## CuAgTlAlS4 (space group I-4)
DFT (r2SCAN) results
electron effective mass: 0.12 m0

## MgZn2HgSeTe3 (space group Pm)
hybrid DFT (HSE06) results
electron effective mass: 0.12 m0

## NaAcPo2 (space group R-3m)
HSEsol results
electron effective mass: 0.40 m0

## ordered Sn0.5Ge0.5N (space group Ima2)
r²SCAN+D3(BJ) results
electron effective mass: 0.26 m0

## Cs2MgCrH6 (space group P-3m1)
DFT (PBEsol) results
remark: doubtful: the gap is so narrow that the bands may be inverted
electron effective mass: 4.08 m0

## Bi3AsSe3O4 (space group Amm2)
DFT (PBEsol) results
remark: doubtful
electron effective mass: 0.41 m0

## Sb2OSSe (space group C2/m)
MS-B86bl results
electron effective mass: 0.27 m0

## ordered Mg0.5Cd0.5Te (space group I-42d)
SCAN+rVV10 results
electron effective mass: 0.15 m0

## LaAgSe2O8 (space group P-3m1)
DFT (PBEsol) results
electron effective mass: 0.54 m0

## KAuTe2 (space group P4/mbm)
DFT (PBEsol) results
electron effective mass: 0.58 m0

## Al5P3Sb2 (space group Imm2)
DFT (r2SCAN) results
remark: doubtful
electron effective mass: 0.34 m0

## NaLiB12C2 (space group Pm)
HSE12s results
electron effective mass: 0.31 m0

## InAl4P3As2 (space group Imm2)
DFT (r2SCAN) results
remark: doubtful
electron effective mass: 0.33 m0

## Lu2SnTe (space group I-42d)
DFT (r2SCAN) results
electron effective mass: 1.01 m0

## AlGaSeSTe (space group Cc)
DFT (PBEsol) results
electron effective mass: 0.36 m0

## Mg2ZrTiO6 (space group P21/c)
DFT (PBEsol) results
remark: doubtful
electron effective mass: 1.11 m0

## SnB2O3F2 (space group P31m)
optB88-vdW results
electron effective mass: 1.13 m0

## ordered WS1.5Te0.5 (space group C2/m)
HSE06+D3(BJ) results
electron effective mass: 0.53 m0

## CaSnTeO6 (space group P312)
rMS-RPBEl results
electron effective mass: 0.44 m0

## Sr2TiPtO6 (space group I4/m)
DFT (PBEsol) results
remark: doubtful
electron effective mass: 0.40 m0

## CsLiCdTe2 (space group I-4m2)
MS-PBEl results
electron effective mass: 0.21 m0

## Ag4MoWO8 (space group F-43m)
DFT (PBEsol) results
electron effective mass: 0.65 m0

## CsScS2 (space group P63/mmc)
SOGGA results
electron effective mass: 0.54 m0

## SbAsSe4 (space group Cm)
rev-vdW-DF2 results
electron effective mass: 0.26 m0

## MgSnSi2O6 (space group R3), sheet, 1 layer
r²SCAN-L results
electron effective mass: 1.04 m0

## Mg3Hf2TiN6 (space group C2/m)
HSEsol results
remark: doubtful
electron effective mass: 0.41 m0

## CdZn2STe2 (space group P3m1)
HSE12 results
electron effective mass: 0.16 m0

## InSb5Se4Te5 (space group Cm)
r²SCAN+rVV10 results
remark: doubtful
electron effective mass: 0.17 m0

## Al5As2Sb3 (space group Cm)
DFT (PBEsol) results
remark: doubtful
electron effective mass: 0.37 m0

## CaInClBr2 (space group Cmcm)
HISS results
electron effective mass: 1.43 m0

## Cd5STeSe3 (space group Pm)
DFT (r2SCAN) results
electron effective mass: 0.10 m0

## Ba2Zr3O8 (space group C2/m)
DFT (PBEsol) results
electron effective mass: 1.40 m0